Formula	Method	Remark	Result
Sc5Si3/Si (100) metal-semiconductor junction, with P segregation	r2SCAN with HSE06 band edges	this method failed its lab check	electron barrier height 0.17 eV; hole barrier height 0.95 eV
Ta-terminated ε-TaN-structured TaN (0001) with an Ir (001) overlayer	r2SCAN+rVV10	this method failed its lab check	ideal work of separation (W_sep) 7.18 J/m^2; work of adhesion (limited to the metal's work of cohesion) 7.11 J/m^2; contact angle 0 °
GaP/amorphous Al0.6Hf0.4O1.7 interface	dielectric-dependent PBE0	a learned potential made the glass; this method failed its lab check	calculated energy gap of the insulator 6.811 eV
CuS2 (100) on an In6WO12 (11-20) substrate	r2SCAN+rVV10	-	minimum interfacial distance 2.09 angstrom; interface dipole -0.14 eV